{"compound": "wurtzite AlN", "space_group": "No. 186", "system": "manganese-for-aluminum substitution, charge 0, spin 2, about C3v symmetry, nucleus: Al with 4 N at 1.89 to 1.90 Å, 4.35 Å from the atom with the most spin, mean of 3 alike", "method": "PBEsol on HSE06 geometries", "quadrupole coupling eQVzz/h of ²⁷Al [MHz]": 1.52, "net spin on the atom (in its Voronoi cell) [electrons]": 0.000}
{"compound": "aqueous half-reaction [TiOCl2(H2O)3] + H⁺ + e⁻ ⇌ [TiCl2(OH)(H2O)3]", "method": "ωB97M-V/SMD//B3LYP-D4 with no outer waters", "remark": "this method missed its lab check; the method's mean absolute error on like measurements is 0.49 V; a structure keeps a stray imaginary mode", "standard reduction potential vs SHE [V]": 0.28}
{"compound": "N on O's site near the interface of amorphous SiO2 on amorphous InGaZnO4", "system": "0.8 Å into the amorphous InGaZnO4 from interface 1, at a site bonded to 1 Ga + 1 In + 1 Si", "method": "HISS", "remark": "one site in one model; includes a wider rearrangement of the stack; not converged with the cell's size; an unsure charge correction; the same calculation in HSE06 missed its lab check", "effective correlation energy U (charge +4) [eV]": -1.01, "effective correlation energy U (charge +3) [eV]": 0.62}
{"compound": "amorphous In-Ga-Zn-O (In:Ga:Zn = 1:4:1)", "system": "O atom (neighbours Ga at 1.81 Å (which has 4 O), Ga at 1.88 Å (5 O), Zn at 2.07 Å (5 O)), quenched, defect-free, sample ID 5, 1 eV broadening applied, energy calibrant: measured ZnO peak", "method": "LAK with a full core hole on r²SCAN geometries", "remark": "not checked against measurements; a learned potential made the glass", "peak cross-section of the O K-edge absorption (1st of 4 peaks) [Mb]": 0.89, "peak cross-section of the O K-edge absorption (2nd of 4 peaks) [Mb]": 0.91, "peak cross-section of the O K-edge absorption (3rd of 4 peaks) [Mb]": 0.59, "peak cross-section of the O K-edge absorption (4th of 4 peaks) [Mb]": 0.43}
{"compound": "CoCl2* + SiH3* -> CoCl* + SiH3Cl* on Co/Si-terminated CoSi2 (110)", "method": "r²SCAN+rVV10//rev-vdW-DF2", "remark": "the same calculation in rev-vdW-DF2 missed its lab check; further bonds break past the saddle", "activation barrier from the separately adsorbed reactants [eV]": 0.87}
{"compound": "monoclinic HfO2 (-111) surface after fluorination (18.3 × 10¹⁴ F atoms/cm²)", "system": "Cl atom (bonded to Al, and to Hf of the surface) of intact adsorbed AlMe2Cl, surface coverage 0.76 nm⁻²", "method": "HSE06 ΔSCF on r²SCAN+rVV10 geometries", "remark": "not checked against measurements; the surface is metastable, as it has a lower form; a bond of the surface opens", "core-level Cl 2p3/2 binding-energy shift (relative to Cl bonded to Al in gaseous AlMe2Cl) [eV]": -0.02}
{"compound": "one additional O atom incorporated in an amorphous TaC matrix", "system": "individual cell, highest-lying saddle on the easiest path for long-range transport, Ta at 1.95, 1.96, 1.99 Å, zero-point vibrational energy omitted", "method": "PBEsol on rescaled r²SCAN geometries", "remark": "not checked against measurements; a site's energy may be too low, if the glass itself settled; a most stable site has a host atom moved to another place, and a lower one may have been missed; for H in metallic glasses such barriers are mostly above the measured ones; a learned potential made the glass", "activation energy of diffusion [eV]": 3.86}
{"compound": "aqueous etching reaction in which HF acts with H3PO4 to split the Si–N bond of Si(NH2)(OH)2-NHSiH3 (a model cluster for Si3N4)", "system": "extra explicit H2O: 3, etchant: 1 mol/L, preassociated, mechanism: associative, path: alternative to lowest found", "method": "r²SCAN-D4/SMD//B3LYP-D4", "remark": "this method missed its lab check; rough, as a constrained structure stands in for a saddle; ωB97M-V's Si-N barriers are far below those from measured etch rates", "Gibbs energy barrier at 25 °C (largest rise from the reactants or any minimum reached first) [kJ/mol]": 29.1}
{"compound": "reaction TaI5* → TaI4* + I* on Si-terminated TaSi2(10-12) precovered with 6.5 CH3 per nm²", "system": "surface cell area 1.53 nm²", "method": "r²SCAN+rVV10//rev-vdW-DF2", "remark": "the same calculation in rev-vdW-DF2 missed its lab check on clean surfaces' barriers; the surface itself rearranges; any barrier to entering the layer is left out", "energy of the transition state relative to the gas-phase reactant [eV]": -0.92}
{"compound": "antipolar o-Hf0.5Zr0.5O2 (Pbca) with Sn substituted at 6.25% of the cation sites", "system": "on a (001) polar-phase template at 0% epitaxial strain, in its own energetically favored orientation, one Hf15Zr15Sn2O64 quasirandom configuration", "method": "r²SCAN+rVV10", "remark": "not checked against measurements", "energy relative to the polar Pca21 film [meV per formula unit]": -14.1}
{"compound": "lone Cu adatom at a step of Nb(110) whose edge runs along a close-packed row", "method": "transition-state theory on RPBE with PBEsol's prefactor", "remark": "the same calculation in r2SCAN+rVV10 missed its lab check on barriers; the slab's magnetism may be an artefact", "rate per path of hopping along the step's foot (25 °C) [s⁻¹]": 3e+07, "rate per path of hopping along the step's foot (100 °C) [s⁻¹]": 2.9e+08, "rate per path of hopping along the step's foot (250 °C) [s⁻¹]": 3.9e+09, "rate per path of hopping along the step's foot (400 °C) [s⁻¹]": 1.6e+10}
{"compound": "Co/Si-terminated CoSi(100) slab with Ir substituted for one of its top-layer Si atoms", "method": "rev-vdW-DF2", "remark": "this method missed its lab check on pure metals; the clean slab may be magnetic", "substitution energy (Ir taken from solid Ir, Si returned to solid Si) [eV]": 2.04}
{"compound": "zircon-type ZrSiO4", "system": "vacancy–fluorine defect pair (Vac_Zr–F_O), ground-state structure at each charge state q", "method": "DFT-r2SCAN", "remark": "not checked against measurements", "relaxation volume (charge -3, Fermi level at the valence band top) [Å³]": 9.3, "relaxation volume (charge -3, Fermi level at the conduction band bottom) [Å³]": -4.0, "slope of the formation energy with tensile biaxial strain in the (001) plane (charge -3, Fermi level at the valence band top) [meV/%]": -85, "slope of the formation energy with tensile strain under uniaxial stress along [100] (charge -3, Fermi level at the valence band top, minimum over orientations) [meV/%]": -48, "slope of the formation energy with tensile strain under uniaxial stress along [100] (charge -3, Fermi level at the valence band top, maximum over orientations) [meV/%]": -33}
{"compound": "a free-standing (001) film of 6 cation layers cut from monoclinic (P21/c) Hf0.5Zr0.5O2", "system": "Hf and Zr in alternate planes, 2×1 cell, bare, doped with 2 Lu for Hf and 1 O vacancy per 53 Å² cell, dopants in the outermost cation layer at the face with the lower vacuum level before doping", "method": "PBEsol on r²SCAN+rVV10 geometries", "remark": "not checked against measurements", "solution energy (taking up bixbyite Lu2O3 and giving off monoclinic HfO2) [eV per Lu]": -0.073, "change on doping in the vacuum-level step (face with the higher vacuum level before doping minus face with the lower vacuum level before doping) [eV]": 0.41}
{"compound": "one Re atom on free-standing monolayer h-BN with a four-atom hole (one N and its three neighbours) whose 6 rim atoms each carry one H", "method": "r²SCAN+rVV10", "remark": "this method missed its lab check; a lower state that displaces an atom of the sheet isn't counted", "binding energy (at its deepest site, against the free atom, positive if bound) [eV]": 0.31, "energy relative to bulk Re (at its deepest site) [eV]": 7.65, "energy relative to an adatom on the pristine sheet (at its deepest site) [eV]": -0.09}
{"compound": "amorphous In-Ga-Zn-O (In:Ga:Zn = 1:3:6)", "system": "Zn atom (bonded to 4 O at 1.93 to 2.03 Å) (the lower in coupling of 2 such), undefected host, quenched structure no. 8", "method": "LAK on r²SCAN geometries", "remark": "such values missed their lab check; a learned potential made the glass", "quadrupole coupling C_Q of ⁶⁷Zn [MHz]": -19.4}
{"compound": "interstitial H near the interface of orthorhombic HfO2(100) on amorphous Al2O3", "system": "0.2 Å into the amorphous Al2O3 from interface 1, bonded to 1 O at charge +1, bonded to 2 Al at charge -1", "method": "DFT-HSE06", "remark": "one site in one model; shallow levels aren't counted; its depth differs with its charge", "stable charge with the Fermi level at the VBM of orthorhombic HfO2 [e]": 1, "stable charge with the Fermi level at the CBM of orthorhombic HfO2 [e]": -1}
{"compound": "an O vacancy near the interface of Al2O3 on GaN(0001)", "system": "2.9 Å into the amorphous Al2O3 from interface 2, the N face, (000-1), of GaN against Al2O3, total charge +1, reaction: H in the O vacancy → the vacancy + H on a nearby anion", "method": "HSE06 + transition-state theory with a kT/h prefactor", "remark": "one path at one site in one model; the products have a lower arrangement; not checked against measurements", "log10 of the zero-point-corrected reverse rate per second (at 125 °C)": 8.1, "log10 of the zero-point-corrected reverse rate per second (at 400 °C)": 10.3}
{"compound": "interstitial H in amorphous In-Hf-O with an In/Hf atomic ratio of 5/1", "system": "sample #5, 155 atoms", "method": "HISS + transition-state theory with r²SCAN prefactors", "remark": "a learned potential made the glass; the activation energy is too high, to judge by measurements on In-Ga-Zn oxides", "log10 of the defect's diffusivity in cm²/s (charge +1, at 100 °C)": -17.3, "log10 of the defect's diffusivity in cm²/s (charge +1, at 200 °C)": -13.8, "log10 of the defect's diffusivity in cm²/s (charge +1, at 300 °C)": -11.6, "log10 of the defect's diffusivity in cm²/s (charge +1, at 400 °C)": -10.0}
{"compound": "TMS-functionalized amorphous SiO2 with 2.1 O-TMS groups/nm² and 2.1 OH groups/nm²", "system": "etch step (*O)3Si(OH) + HF(g) + NH3(g) → (*O)3SiF + H2O(g) + NH3(g) (HF replacing OH, with NH3 as the proton's relay), Si site, reactant r(Si-O) = 1.60, 1.61, 1.62, 1.65 Å, rupture of the 1.62 Å bond, A_cell = 1.45 nm²", "method": "HSE06-D3(BJ)//r²SCAN+rVV10", "remark": "not checked against measurements; a proton is already shared or passed in the adsorbed state; one patch of a glass that a learned potential made; one site of one small amorphous model", "co-adsorption energy of both molecules before reaction (negative if bound) [eV]": -1.40}
{"compound": "clean Si(100)-p(2×2) buckled-dimer surface after addition of 10.2 H atoms per nm²", "system": "recoil ejection of H from the surface, outermost H coordinated to 1 Si of the surface, kicked straight out along the normal, lateral cell area 1.18 nm², 0 K", "method": "r²SCAN molecular dynamics", "remark": "not checked against measurements", "outward kinetic energy left to the H once it has escaped (estimated after a recoil of 3.694 eV) [eV]": 0.09, "outward kinetic energy left to the H once it has escaped (estimated after a recoil of 5.2 eV) [eV]": 1.65}
{"compound": "cleavage of the Ge–Ge bond in the Ge cluster model GeH(GeH3)(OH)-GeH3 by aqueous NH2O⁻", "system": "3 additional explicit water molecules, 1 M etchant, associative mechanism", "method": "LC-ωPBE-D3(BJ)/SMD//B3LYP-D4", "remark": "this method missed its lab check; no saddle was found, so a constrained structure stands in for it", "Gibbs energy of the first transition state relative to the separated reactants (Ge-O forms, 25 °C) [kJ/mol]": 22.7}
{"compound": "Mo(110) with no preadsorbed species", "system": "band of the rock of CH3 bonded to three Mo (the lower in wavenumber of 2 such; one mode per cell) at the reacting site after the step OMe* → O* + CH3* (earlier: OMe is adsorbed alone), cell area 1.1 nm²", "method": "r²SCAN+rVV10", "remark": "such values missed their lab check in r2SCAN+rVV10; the product may have lower forms", "harmonic wavenumber [cm-1]": 513}
{"compound": "3C-SiC (F-43m) containing 1.5×10²¹ cm⁻³ of substitutional Zn_C (3.12% of the C sublattice)", "system": "periodic dopants in charge state q = 0, undoped lattice parameters from r2SCAN, w/o SOC", "method": "LAK on r²SCAN geometries", "remark": "not checked against measurements", "magnetic moment per dopant [μB]": 2, "magnetic moment on Zn [μB]": 0.43, "magnetic moment on Zn's neighbors [μB]": 0.41}